First-principles data

orthorhombic Sr-Au-Sn compound Sr2Au3Sn5 in #72 | r2SCAN | electrons per atom (filled shells, Au 5d) 9.7 | band centre from the Fermi level (filled shells, Au 5d) -5.09 eV | electrons per atom (filled shells, Sn 5s) 1.6 | band centre from the Fermi level (filled shells, Sn 5s) -7.43 eV | electrons per atom (filled shells, Sn 5p) 3.0 | band centre from the Fermi level (filled shells, Sn 5p) -3.21 eV
rhombohedral Ge4P3 in #166 | r2SCAN+rVV10 | electrons per atom (filled shells, Ge 4s) 1.6 | band centre from the Fermi level (filled shells, Ge 4s) -7.87 eV | electrons per atom (filled shells, Ge 4p) 2.3 | band centre from the Fermi level (filled shells, Ge 4p) -4.65 eV | electrons per atom (filled shells, P 3p) 3.5 | band centre from the Fermi level (filled shells, P 3p) -4.08 eV
trigonal NiAmAtO6 in #149 | r2SCAN+U | electrons per atom (filled shells, Ni 3d) 8.2 | band centre from the Fermi level (filled shells, Ni 3d) -3.26 eV | electrons per atom (filled shells, Am 6d) 1.3 | band centre from the Fermi level (filled shells, Am 6d) -3.82 eV | electrons per atom (filled shells, Am 5f) 5.8 | band centre from the Fermi level (filled shells, Am 5f) -1.60 eV
monoclinic platinum iridium oxide PtIrO4 in #10 | r2SCAN | electrons per atom (filled shells, Pt 5d) 7.6 | band centre from the Fermi level (filled shells, Pt 5d) -4.74 eV | electrons per atom (filled shells, Ir 5d) 6.7 | band centre from the Fermi level (filled shells, Ir 5d) -3.84 eV | electrons per atom (filled shells, O 2p) 4.9 | band centre from the Fermi level (filled shells, O 2p) -5.35 eV
Zr3Fe7ZnAl in R3m | r2SCAN | electrons per atom (filled shells, Zr 4d) 3.3 | band centre from the Fermi level (filled shells, Zr 4d) -2.14 eV | electrons per atom (filled shells, Fe 3d) 6.8 | band centre from the Fermi level (filled shells, Fe 3d) -2.35 eV | electrons per atom (filled shells, Zn 3d) 9.9 | band centre from the Fermi level (filled shells, Zn 3d) -7.38 eV
triclinic C32H16F12N6O4S8Zn in #2 | r2SCAN+rVV10 | electrons per atom (filled shells, Zn 3d) 10 | band centre from the valence band top (filled shells, Zn 3d) -5.93 eV | electrons per atom (filled shells, C 2p) 2.3 | band centre from the valence band top (filled shells, C 2p) -6.66 eV | electrons per atom (filled shells, O 2p) 4.7 | band centre from the valence band top (filled shells, O 2p) -5.61 eV
Cs2RbCdF6 in Fm-3m | r2SCAN | electrons per atom (filled shells, Cs 5p) 6.0 | band centre from the Fermi level (filled shells, Cs 5p) -5.60 eV | electrons per atom (filled shells, Rb 4p) 5.9 | band centre from the Fermi level (filled shells, Rb 4p) -7.54 eV | electrons per atom (filled shells, Cd 4d) 9.7 | band centre from the Fermi level (filled shells, Cd 4d) -5.72 eV
monoclinic Pt-Cu-Au compound PtCu3Au4 in #12 | r2SCAN | electrons per atom (filled shells, Pt 5d) 9.2 | band centre from the Fermi level (filled shells, Pt 5d) -2.57 eV | electrons per atom (filled shells, Cu 3d) 9.8 | band centre from the Fermi level (filled shells, Cu 3d) -2.36 eV | electrons per atom (filled shells, Au 5d) 9.7 | band centre from the Fermi level (filled shells, Au 5d) -4.68 eV
Zr3RhSe in Cmcm | r2SCAN | electrons per atom (filled shells, Zr 4d) 3.0 | band centre from the Fermi level (filled shells, Zr 4d) -2.30 eV | electrons per atom (filled shells, Rh 4d) 8.2 | band centre from the Fermi level (filled shells, Rh 4d) -3.28 eV | electrons per atom (filled shells, Se 4p) 4.4 | band centre from the Fermi level (filled shells, Se 4p) -5.41 eV
Fr2CeF6 in P-3m1 | r2SCAN+U | electrons per atom (filled shells, Ce 5d) 1.2 | band centre from the valence band top (filled shells, Ce 5d) -1.73 eV | electrons per atom (filled shells, Ce 4f) 0.8 | band centre from the valence band top (filled shells, Ce 4f) -0.64 eV | electrons per atom (filled shells, F 2p) 5.5 | band centre from the valence band top (filled shells, F 2p) -0.83 eV
monoclinic Ag-Au-Zn compound Ag3AuZn2 in #12 | r2SCAN | electrons per atom (filled shells, Ag 4d) 9.9 | band centre from the Fermi level (filled shells, Ag 4d) -4.94 eV | electrons per atom (filled shells, Au 5d) 9.8 | band centre from the Fermi level (filled shells, Au 5d) -4.76 eV | electrons per atom (filled shells, Zn 3d) 10 | band centre from the Fermi level (filled shells, Zn 3d) -7.64 eV
SrZn2GaAl in I4mm | r2SCAN | electrons per atom (filled shells, Al 3p) 3.1 | band centre from the Fermi level (filled shells, Al 3p) -2.37 eV